Computed values

| compound | symmetry | method | lowest optical phonon at the zone centre (negative if imaginary) [cm⁻¹] |
|---|---|---|---|
| CuLaCa2 | P4mm | PET-MAD-S 1.6 (machine-learned potential) | 69.62 |
| Zr2TiGe2 | P4/mbm | PET-MAD-S 1.6 (machine-learned potential) | 102.4 |
| PbMgS2 | C2/m | PET-OMat-S (machine-learned potential) | -55.24 |
| RbNa5As2 | Immm | GGA-PBEsol | 38.23 |
| Al2ScSi2 | P-3m1 | GGA-PBEsol | 157.3 |
| NiPt3Ta | C2/c | GGA-PBEsol | 73.99 |
| InNi5 | Cmmm | GGA-PBEsol | 130.6 |
| Ga2RhMg3 | Immm | GGA-PBEsol | 74.72 |
| NiY2P | Amm2 | GGA-PBEsol | 125.5 |
| Mo6TaTi2 | C2/m | EAM (force field) | 82.73 |
| Ge2Si7C | R3m | PET-OMAD-S (machine-learned potential) | 56.28 |
| MoNb2ZrN4 | P3m1 | GGA-PBEsol | 94.44 |
| Al5Co6Ge | Cmmm | PET-OMat-S (machine-learned potential) | 142.3 |
| InCdCsP2 | C2/m | MACE-MPA-0+D3(BJ) (machine-learned potential) | 30.02 |
| GaHfSc2 | P4/mmm | GGA-PBEsol | 110.8 |
| GaFeMn | I4mm | PET-OMat-S (machine-learned potential) | 162.8 |